Simulation summary

- gaseous HCOF, name: formyl fluoride: ωB97M-V//ωB97X-D3(BJ) vertical ionization potential 12.57 eV, IP_ad 12.19 eV
- Si-rich a-SiN:H with 13 at.% H (Si52N56H16 model), reaction Si-H + H2O → Si-OH + H2 of one molecule with one Si-H bond, minimum encountered when sampling such bonds: PBE0-D3(BJ) on r2SCAN+rVV10 geometries (remark: the same calculation in r2SCAN+rVV10 missed its lab check on reaction energies; the glass is a bond-switching model) final-state energy relative to the free reactant molecule and pristine glass (by-product in the gas phase, negative if exoergic) -1.21 eV
- aqueous-phase reaction of H3PO4 with SiH(NH2)2–NHSiH3 (hydrogen-rich nitride or polysilazane cluster model) that breaks the Si–N bond, 3 additional explicit H₂O, etchant at 1 mol L⁻¹, associative reaction path: B3LYP-D4/C-PCM (remark: this method missed its lab check; probably overstates the barrier, as another protonated group would leave first; ωB97M-V's Si-N barriers are far below those from measured etch rates) Gibbs free energy increase at 25 °C between the two points that define the ωB97M-V barrier 41.4 kJ/mol
- interfacial Cu in the Mo(110)/Al2O3(0001) coincidence interface (alpha polymorph of Al2O3, Al-terminated), one solute atom per 0.77 nm², with Al2O3 strained 2.4% and -3.9% to fit a 11:4 surface-cell match at 7.1° rotation: PBEsol (remark: not checked against measurements; an idealized interface, with no sites tried inside the Al2O3; the cell's two interfaces act on each other across the thin layer) segregation energy at the most stable site, relative to a substitutional site in bulk Mo (negative = favorable segregation) -1.42 eV
- acid dissociation [WO2(O2)(OH)]⁻ ⇌ [WO3(O2)]²⁻ + H⁺ in aqueous solution, ligand, in any protonation state: peroxide: ωB97M-V/SMD//B3LYP-D4 with 12 explicit outer waters plus a DLPNO-CCSD(T) correction found without them (remark: the same calculation in ωB97M-V/SMD missed its lab check; the method's mean absolute error on like measurements is 1.9 log units) acid dissociation exponent at 25 °C 5.8
- a-Ta2O5 functionalized with OH at 4.7 groups/nm², Ti atom (in C6H18N3Ti; bonded to 3 N, and to 3 O of the surface) of the adsorbed product of the step O-H* + Ti(NMe2)4 → O-Ti(NMe2)3* + HNMe2, adsorbed at a surface density of 0.79 × 10¹⁴ per cm²: r2SCAN+rVV10 (remark: one small patch, and a learned potential made the glass; the surface is metastable, as it has a lower form; the product may have lower forms) shortest Ti-N bond distance 1.93 Å, maximum Ti–N bond length 1.98 Å, min. Ti-O bond length (to surface) 2.08 Å, max. Ti-O bond length (adsorbate-substrate) 2.66 Å, height h above the top non-H atom of the adsorbate-free slab -0.2 Å
- distorted form of the adsorbate-free c-TaN(100) surface, F atom (in F6Mo; bonded to Mo, and to Ta of the surface; one of 4 alike) of reacted MoF6 (split into F5Mo (on N and Ta) and F (on Ta)), adsorbed at a surface density of 0.65 × 10¹⁴ per cm²: RPBE ΔSCF on r2SCAN+rVV10 geometries (remark: its lab check passed, but had no case like this; the thin slab distorts; the surface is metastable, as it has a lower form; the slab is probably too thin, so it may be 0.4 eV off; other products may be lower) fluorine 1s electron binding energy below the Fermi level after calibration against a single experimental peak 684.69 eV
- freestanding (110)-oriented film of rocksalt MgO (Fm-3m, 10 cation layers thick), 5 adsorbed H2O per face in a 2×2 cell (50 Å²): r2SCAN+rVV10 (remark: not checked against measurements) mean Bader charge of the cations in cation layer 1, counted inward from the surface and averaged over the two faces 1.68 e, mean Bader charge of the cations in cation layer 2, counted inward from the surface and averaged over the two faces 1.67 e, mean Bader charge of the cations in cation layer 3, counted inward from the surface and averaged over the two faces 1.67 e, mean Bader charge of the cations in cation layer 4, counted inward from the surface and averaged over the two faces 1.67 e, mean Bader charge of the cations in cation layer 5, counted inward from the surface and averaged over the two faces 1.67 e
- substitutional magnesium (Mg_Ga) with additional hydrogen near the a-HfO2/a-InGa3Zn2O8 heterointerface, in the amorphous InGa3Zn2O8, 2.9 Å away from interface 1: TASK (remark: one site in one model; shallow levels aren't counted) stable charge state at the VBM of amorphous InGa3Zn2O8 2 e, defect charge state with the Fermi level at the conduction band edge of amorphous InGa3Zn2O8 0.00 e
- SiO2 on Si(001), Si dangling bond (backed by three Si, a centre of the Pb family) near the interface, 1.0 Å into the Si from interface 1: HISS (remark: one site in one model; shallow levels aren't counted) equilibrium charge state at EF = E_VBM of Si 0.00 e, equilibrium charge state at EF = EC in Si -1 e
- SiMe3(NMe2) adsorbed on bare CoSi2(111), ending in a Si-Co-Si trilayer, associative (non-dissociative) adsorption at 0.91 nm⁻²: r2SCAN+rVV10 (remark: not checked against measurements) E_slab+ads − E_slab − E_ads,free -1.11 eV
- H interstitial in an amorphous In-Zn mixed oxide (In:Zn = 5:1 by moles of metal), mean over 16 sites with 2 In around the site, Fermi level at the conduction band minimum, against ½H2: HSE06 (remark: a learned potential made the glass; not checked against measurements) defect formation energy for q = -1, with only the hydride counted at q = -1 1.49 eV